Calculated properties

r²SCAN+rVV10 run on sodium niobium telluride NaNbTe2 (P63/mmc, No. 194), (0001) slab (remark: may be polar) finished: surface energy γ = 0.85 J/m2
HSE06 run on CsLiGa2S2Cl4 (P1), temperature: 300 finished: lattice thermal conductivity along the c axis at 300 K (BTE, HSE06) = 0.57 W/m·K
r2SCAN run on BO (Pnnm, No. 58) finished: net magnetic moment μ = 0.00 Bohr magnetons per atom
r2SCAN run on magnesium aluminum titanium oxide MgAl2Ti3O10 (Cm, No. 8) finished: mass density = 3.67 g cm⁻³, energy relative to the most stable decomposition products = 31 meV/atom, E_coh per atom = 6.47 eV per atom
r2SCAN run on TiTa2O4N2 (P42/mnm) finished: clamped-ion dielectric permittivity ε(∞) = 8.11, lowest optical phonon frequency = -34 cm-1, ω_max(Γ) with LO–TO splitting = 911 cm-1, maximum principal refractive index n_max = 2.88, maximum principal value of the tantalum Born effective charge tensor = 8.82 e
r²SCAN+rVV10 run on lithium beryllium antimonide LiBeSb (P63mc, No. 186) finished: mass density = 4.54 g cm⁻³, energy relative to the most stable decomposition products = 14 meV/atom, E_coh per atom = 3.09 eV per atom
r2SCAN run on Sr4V3O10 (I4/mmm) finished: shear modulus G = 97 GPa, Young's modulus of elasticity = 244 GPa
r2SCAN run on titanium niobium sulfide TiNbS3 (R-3, No. 148) finished: volume per atom = 18.4 Å³/atom
rev-vdW-DF2 run on PtC2O2Cl2 (Pma2, No. 28) finished: formation enthalpy = -0.65 eV per atom
HSE06+D3 run on ordered Sn0.5Ge0.25Si0.25 (I-42d, No. 122) finished: calculated electronic band gap = 0.86 eV
r²SCAN+rVV10 run on sodium selenide Na3Se4 (P1, No. 1) finished: shear modulus G = 11 GPa, Young's modulus of elasticity = 28 GPa
r2SCAN run on Zr4Ti4Re intermetallic (R3, No. 146), (10-10) slab finished: surface energy γ = 1.92 J/m2
r²SCAN+D4 run on CdGeTe3 (R3m, No. 160) finished: formation enthalpy = -0.09 eV per atom
PBEsol run on Ti5O3N4 (C2/m) finished: formation enthalpy = -2.23 eV per atom
optB86b-vdW run on RuO4 (C2/c) finished: net magnetic moment μ = 0.00 Bohr magnetons per atom
r2SCAN run on Cs2GeO3(001) slab (C2/m, No. 12) finished: surface energy γ = 0.26 J/m2